DFT results

crystal, space group, system, method, remark, result
triclinic Y5Sc4In4 intermetallic, #2, "hafnium dopant on a scandium site (Hf_Sc), site fraction 1/8", mBEEF, doubtful: it includes the strain energy of another functional's geometry, substitution energy E_sub 0.52 eV
triclinic Re2SSe2Te, #2, "nanosheet, 2 layers thick", rVV10, -, calculated minimum direct energy gap 1.183 eV
orthorhombic magnesium cadmium tin oxide Mg3CdSn2O8, #44, -, r2SCAN+D3(BJ)-ATM, -, calculated maximum gap around the Fermi energy 2.719 eV; calculated highest occupied to lowest unoccupied eigenvalue gap 2.719 eV
rhombohedral B6Sb, #166, -, WC, -, CBM effective mass 0.22 mₑ
Ca2RuPt3Si4, P-4m2, "neutral Ca-on-Si antisite (site 2 of 3), 40-atom cell", r²SCAN, -, average outward movement of the atoms coordinating the defect site 0.258 Å; largest displacement of a host atom 0.265 Å
monoclinic barium silver bismuth selenide BaAgBiSe3, #11, -, PBEsol+D3(BJ), -, calculated maximum gap around the Fermi energy 0.894 eV; calculated highest occupied to lowest unoccupied eigenvalue gap 0.894 eV
rhombohedral hafnium titanium chromium nitride HfTi2Cr2N5, #160, -, r²SCAN, -, DOS near EF (about ±0.4 eV) 0.260 states/eV per atom; spin polarisation of the electronic states near the Fermi level -13.28 %; maximum local spin moment 2.654 μ_B
trigonal LaPtSn intermetallic, #157, -, HISS, -, DOS near EF (about ±0.4 eV) 0.228 states/eV per atom
hexagonal platinum boride Pt2B, #194, "zirconium dopant on a platinum site (Zr_Pt), site fraction 1/16", PET-OMAD-S (machine-learned potential), -, substitution energy E_sub -1.49 eV
HfTaSe3Te, P3m1, "neutral Ta-on-Hf antisite, 24-atom cell", vdW-DF-cx, -, DOS near EF (about ±0.4 eV) 0.446 states/eV per atom
tetragonal Ir2ZnAl intermetallic, #123, -, SevenNet-0 (machine-learned potential), -, G_Hill 34.34 GPa; Hill Young's modulus EH 98.30 GPa; elastic constant C11 284.6 GPa; elastic constant C12 260.9 GPa; elastic constant C13 218.5 GPa; elastic constant C33 237.4 GPa
Zn2SiGeP3Sb, P1, -, GGA-PBEsol, doubtful, ⟨ε∞⟩ 13.81; mean long-wavelength refractive index 3.717
monoclinic Mg3RhAg intermetallic, #15, "cadmium dopant on a magnesium site (Cd_Mg) (next to 2 Ag, 9 Mg and 3 Rh), site fraction 1/18", rev-vdW-DF2, -, DOS near EF (about ±0.4 eV) 0.406 states/eV per atom
monoclinic Ni3Cu4 intermetallic, #12, "(100) surface plane, film thickness 5.4 Å", r²SCAN, -, work function 4.49 eV
rhombohedral strontium lutetium oxide Sr3Lu4O9, #146, "neutral antisite lutetium on the strontium sublattice (Lu_Sr) (site 1 of 3), supercell size: 32 atoms, reference: pure elements", PBEsol+D3(BJ), doubtful: it includes the strain energy of another functional's geometry, defect formation enthalpy ΔHf 1.21 eV
hexagonal LaPdIn intermetallic, #189, "(10-10) surface plane, film thickness 13.1 Å", r²SCAN, -, E_surf 1.12 J/m2
tetragonal VCrPd6 intermetallic, #123, "nickel dopant on a palladium site (Ni_Pd) (next to 4 Cr and 8 Pd), site fraction 1/24", GGA-PBEsol, -, DOS near EF (about ±0.4 eV) 1.046 states/eV per atom; spin polarisation of the electronic states near the Fermi level 58.14 %; total magnetization of the cell 14.22 μ_B; maximum local spin moment 3.039 μ_B
monoclinic hafnium zirconium vanadium sulfide HfZrVS6, #8, "nanosheet, 1L", DFT-LDA, doubtful: it includes the strain energy of another functional's geometry, ΔHf -1.44 eV per atom
vanadium manganese telluride VMn3Te8, -, "neutral antisite vanadium on the tellurium sublattice (next to 3 Mn) in a sheet, 36-site supercell", HISS, "doubtful: the moment doesn't fit the electron count, so bands are partly filled on this k-mesh", calculated highest occupied to lowest unoccupied eigenvalue gap 0.000 eV; total magnetization of the cell 37.98 μ_B; maximum local spin moment 4.267 μ_B
Ti3Sn, I4/mmm, -, DFT-LDA, doubtful: it includes the strain energy of another functional's geometry, ΔHf -0.29 eV per atom
K2MgH4Cr2O10, P-1, "V substituting for Cr, 1 in 6", GGA-PBEsol, doubtful: the cell isn't fully relaxed, total magnetization of the cell 1 μ_B; maximum local spin moment 0.260 μ_B
KBaSb, P63/mmc, -, AM05, -, hole effective mass mh* harmonically averaged over directions 0.147 mₑ; G_Hill 13.96 GPa; Hill Young's modulus EH 35.29 GPa; elastic constant C11 44.18 GPa; elastic constant C12 24.92 GPa
MgZn3Se3Te, P3m1, -, r²SCAN, -, calculated minimum direct energy gap 1.107 eV
hexagonal barium nickel silicide Ba2NiSi3, #189, "germanium dopant on a silicon site (Ge_Si) (site 1 of 2), site fraction 1/18", r²SCAN, -, cell length a 11.43 Å; lattice parameter c 3.895 Å; average of the 4 shortest interatomic distances from the doping site 2.493 Å; volumetric strain based on volume per atom 0.176 %
cubic TiFeIrGa intermetallic, #216, "(110) surface plane, film thickness 6.3 Å", vdW-DF2, -, work function 4.92 eV
hexagonal ScAgGa intermetallic, #189, "(10-10) surface plane, film thickness 6.4 Å", GGA-PBEsol, -, work function 3.95 eV
rhombohedral indium gallium phosphide In2GaP3, #146, "neutral phosphorus-site vacancy (V_P) (site 1 of 4), 24-site supercell", HSE, -, calculated maximum gap around the Fermi energy 0.862 eV; calculated highest occupied to lowest unoccupied eigenvalue gap 0.000 eV
tetragonal Ti12PtIn3 intermetallic, #123, -, GGA-PBEsol, -, DOS near EF (about ±0.4 eV) 1.360 states/eV per atom
rhombohedral Ba2NCl, #166, "iodine dopant on a chlorine site (I_Cl), site fraction 1/7", r2SCAN+D3(BJ), -, calculated maximum gap around the Fermi energy 1.240 eV; calculated highest occupied to lowest unoccupied eigenvalue gap 1.240 eV
monoclinic ordered AlP0.8As0.2, #8, "(010) surface plane, film thickness 5.8 Å", r²SCAN, -, ionization energy 5.72 eV
monoclinic calcium gallium nitride Ca5Ga2N4, #14, -, r²SCAN, -, cell length a 6.056 Å; lattice constant b 14.26 Å; lattice parameter c 4.842 Å
monoclinic Zn3Mg3S4Se2, #8, "phosphorus dopant on a selenium site (P_Se) (next to 2 Mg and 2 Zn), site fraction 1/6", r2SCAN+D3(BJ), -, total magnetization of the cell 1 μ_B; maximum local spin moment 0.427 μ_B